Computed values

[LDA] monoclinic ZrSc₂Fe₃Pt₆ [#12] (remark: doubtful: it includes the strain energy of another functional's geometry): energy of mixing from ScFePt2 and ZrFePt2 in the P4/mmm structure = -4.289 meV/atom
[LDA] Zr2ScFe3Pt6 [C2/m] (remark: doubtful: it includes the strain energy of another functional's geometry): energy of mixing from ScFePt2 and ZrFePt2 in the P4/mmm structure = -5.813 meV/atom